Calculated properties

tetragonal Li2LuInO4 (I-4m2, #119) / GGA-PBE / lowest ω_opt(Γ) (< 0 if imaginary) 83.16 cm⁻¹
InGa3Se4 (P3m1) / PET-OMAD-S+D3(BJ) (machine-learned potential) / lowest ω_opt(Γ) (< 0 if imaginary) 24.07 cm⁻¹
α-GeTe (R3m), +2.4% uniaxial strain along [0001] / RPBE / lowest ω_opt(Γ) (< 0 if imaginary) 110.9 cm⁻¹
trigonal Mg2HgPAs (P3m1, #156) / PET-OMAD-S (machine-learned potential) / lowest ω_opt(Γ) (< 0 if imaginary) 90.26 cm⁻¹
trigonal Al3AsSb2 (P3m1, #156) / GGA-PBE / lowest ω_opt(Γ) (< 0 if imaginary) 47.21 cm⁻¹
GaYN2 (P3m1) / r²SCAN / lowest ω_opt(Γ) (< 0 if imaginary) 123.4 cm⁻¹
rhombohedral ordered Sn0.125Si0.875 (R3m, #160) / r²SCAN / lowest ω_opt(Γ) (< 0 if imaginary) 64.85 cm⁻¹
tetragonal MgAs2O6 (P-42_1m, #113) / MACE-MPA-0 (machine-learned potential) / lowest ω_opt(Γ) (< 0 if imaginary) 113.8 cm⁻¹
Al2PSb (P3m1), -1.5% uniaxial strain along [11-20] / PET-OMAD-S+D3(BJ) (machine-learned potential) / lowest ω_opt(Γ) (< 0 if imaginary) 60.43 cm⁻¹
Bi2S3, two-dimensional crystal, +1% biaxial strain in its plane / GGA-PBEsol / lowest ω_opt(Γ) (< 0 if imaginary) 32.57 cm⁻¹
orthorhombic NiSn (Pnma, #62) / GGA-PBEsol / lowest ω_opt(Γ) (< 0 if imaginary) 85.44 cm⁻¹
hexagonal ordered W0.5Mo0.5SSe (P-6m2, #187), +3.6% biaxial strain in the (0001) plane / rev-vdW-DF2 / lowest ω_opt(Γ) (< 0 if imaginary) 22.24 cm⁻¹
Al2AsSb (P3m1) / WC / lowest ω_opt(Γ) (< 0 if imaginary) 52.97 cm⁻¹
trigonal La2YLuO6 (P3m1, #156) / GGA-PBE / lowest ω_opt(Γ) (< 0 if imaginary) 60.83 cm⁻¹
hexagonal LiFeN (P6_3mc, #186), -1.5% uniaxial strain along [0001] / MACE-MPA-0 (machine-learned potential) (remark: doubtful: it relaxed to a cell whose proportions differ from the given one's by over 8%) / lowest ω_opt(Γ) (< 0 if imaginary) 44.93 cm⁻¹
orthorhombic BaMgSe2O7 (Ama2, #40) / SevenNet-0+D3(BJ) (machine-learned potential) / lowest ω_opt(Γ) (< 0 if imaginary) -165.8 cm⁻¹
B2NAs (P-4m2), -1% biaxial strain in the (110) plane / GFN1-xTB (tight binding) / lowest ω_opt(Γ) (< 0 if imaginary) 308.0 cm⁻¹
rhombohedral PbSn (R-3m, #166) / MACE-MPA-0 (machine-learned potential) / lowest ω_opt(Γ) (< 0 if imaginary) 33.66 cm⁻¹
In2Ga5As7 (R3m) / PET-OMAD-S (machine-learned potential) / lowest ω_opt(Γ) (< 0 if imaginary) 27.51 cm⁻¹
tetragonal YSc2GaN4 (P4/mmm, #123) / GGA-PBE / lowest ω_opt(Γ) (< 0 if imaginary) -165.2 cm⁻¹
orthorhombic ordered Hf0.25Ti0.75O2 (C222, #21) / GGA-PBEsol (remark: doubtful) / lowest ω_opt(Γ) (< 0 if imaginary) 93.15 cm⁻¹
trigonal Rb2ZnCuCl6 (P-3m1, #164) / SevenNet-l3i5 (machine-learned potential) / lowest ω_opt(Γ) (< 0 if imaginary) -46.64 cm⁻¹
HfZrNb2O8 (C222) / MACE-MPA-0 (machine-learned potential) / lowest ω_opt(Γ) (< 0 if imaginary) 68.30 cm⁻¹
orthorhombic Mo2VN3 (Cmc2_1, #36) / MACE-MPA-0 (machine-learned potential) / lowest ω_opt(Γ) (< 0 if imaginary) 106.6 cm⁻¹